First-principles data

At the PBEsol level, Ag$_{2}$CdO$_{4}$ (space group I4$_{1}$/a) shows a mean electron effective mass of 2.78 electron masses.
According to PBEsol, HgCd3S2Te2 (space group P3m1) has a formation energy of -0.39 eV per atom.
At the r2SCAN level, Mg2Cd3S5 (space group R-3m) (on the lattice of Mg2Pb3S5) shows a computed smallest direct gap of 1.366 eV.
At the r²SCAN-L level, Sc3Ir2Cu (space group Cmmm) shows a density of states within about 0.2 eV of the Fermi level of 0.526 states/eV per atom.